Calculated properties

Hf2ZrS6 (space group C2/m, No. 12), two-dimensional crystal, 1 layer thick | LDA | cleavage energy E_cl 0.26 J m⁻²
TaWSSe3 (space group P3m1, No. 156), neutral W-on-Se antisite defect (W_Se) (site 1 of 3), 24 atoms per supercell, pure elements as reference | optB88-vdW (remark: doubtful: it includes the strain energy of another functional's geometry) | defect formation energy 4.87 eV